Calculations on Pt3Au (#221) with DFT (PBEsol) (remark: doubtful) yield a mixing enthalpy (reference states: Pt and Au, both in space group Fm-3m) of 57.51 meV per atom.
With SevenNet-0 (machine-learned potential), we obtain for PtAu (#123) a mixing enthalpy (reference states: Pt and Au, both in space group Fm-3m) of 52.17 meV per atom.